Simulation summary

orthorhombic lanthanum ytterbium oxide [Pnma] by r²SCAN (remark: 4f levels left out) => density of states within about 0.4 eV of the Fermi level 1.852 states/eV per atom
Pd2MnTe4 [I41/amd] by HSE06 => density of states within about 0.4 eV of the Fermi level 0.502 states/eV per atom, spin polarisation near the Fermi level -18.26 %, largest spin moment on one atom 4.462 μB
dititanium carbide (Ti2C) [I41/amd] by HSEsol => density of states within about 0.4 eV of the Fermi level 0.329 states/eV per atom
antiperovskite MgCo3C [Pm-3m], substitutional Cu on the Mg site, 25% Cu by HISS (remark: doubtful: the run may have ended in a false, metastable or unconverged electronic or spin state) => density of states within about 0.4 eV of the Fermi level 0.235 states/eV per atom, spin polarisation near the Fermi level -64.57 %, net spin moment of the cell 23.32 μB, largest spin moment on one atom 1.950 μB
TiMo6 [C2/m] by mBEEF => density of states within about 0.4 eV of the Fermi level 0.534 states/eV per atom
ZnV2O4 [I41/amd], Ge substituting for Zn, 1 in 4 by HSE06 (remark: not the ground state) => density of states within about 0.4 eV of the Fermi level 0.007 states/eV per atom, net spin moment of the cell 16 μB, largest spin moment on one atom 1.664 μB
Ti2BN [Cmcm] by r2SCAN+rVV10 => density of states within about 0.4 eV of the Fermi level 0.369 states/eV per atom
Fe5Ni6Si [C2/m] by BEEF-vdW => density of states within about 0.4 eV of the Fermi level 0.775 states/eV per atom, spin polarisation near the Fermi level -39.20 %, largest spin moment on one atom 2.505 μB